Crystal & Case & Method & Calculated min. direct gap [eV] \\
\hline
Ag2BrI & sheet & HSEsol & 2.772 \\